Calculated properties

formula	symmetry	theory	heat of formation [eV/atom]	measured
Na₂MnScO₃F	P6₃mc, no. 186	r²SCAN+U	-2.81	-
sodium nickel oxide (NaNiO₂)	C2/c, no. 15	r²SCAN+U	-1.34	-
Na₂Ti₃Br₈ (sodium titanium bromide)	R3̄m, no. 166	r²SCAN+rVV10	-1.46	-
Pb₃WO₆ (lead tungsten oxide)	Cm, no. 8	r²SCAN+rVV10	-1.72	-
AlAsO4	Pbcn	r2SCAN meta-GGA	-2.03	AlAsO4 (P3121): formation enthalpy -2.4721 eV/atom (298.15 K)
Zn₃FeSe₃S	Pmm2, no. 25	r2SCAN meta-GGA	-0.73	-
thallium(I) nitrate (TlNO₃)	Pnma, no. 62	DFT (PBEsol)	-0.64	TlNO3 (orthorhombic, Pnma): formation enthalpy -242 kJ/mol, or -0.502 eV/atom (298 K)
TiTa2Os4RhB2	P4/mbm	DFT (PBE)	-0.52	-
Pd₂I₅Br	C2, no. 5	r²SCAN+rVV10	-0.22	-
Zr3Te4Cl4	P3m1	r²SCAN+D4	-1.40	-
hexagonal lithium peroxide	P6₃/mmc, no. 194	r²SCANh	-1.52	formation enthalpy -151.7 kcal/mol, or -1.645 eV/atom (298 K)
LaRhAs (lanthanum rhodium arsenide)	P6₃/mmc, no. 194	DFT (PBE)	-1.12	-